cubic cerium dioxide, arsenic dopant on an oxygen site (As_O) by HSE (remark: r2SCAN misplaces the host's 4f levels; a lower state may be missing; the host's gap may be too narrow; not checked against measurements) => E(+3/+1) - E_VBM 2.87 eV, E_CBM - E(+3/+1) 0.76 eV
substitutional O at the Rh site 0.2 Å below the Al/Rh-terminated RhAl(110) surface, oxygen relaxes away from the ideal site by BEEF-vdW on rescaled rev-vdW-DF2 geometries (remark: the same calculation in rev-vdW-DF2 missed its lab check on pure metals; metastable, as the impurity lies lower away from the site) => substitution energy ΔE_sub (O reservoir: H2O gas minus H2, Rh reservoir: solid Rh) 1.81 eV